Simulation summary

crystal, case, functional, remark, Marcus activation energy for electron capture by the defect in charge state +2 [eV]
baddeleyite-type HfO2, "oxygen vacancy adjacent to a tin atom occupying a hafnium lattice site, on O bonded to 3 Hf at 2.08 Å on average, magnetization 0 μB per cell at charge +2 and 1 μB per cell at charge +1, not the lowest-energy form at charge +2", DD-r2SCAN, "one charge is never the lowest (negative U); such barriers missed their lab check, and real ones can be far lower", 0.34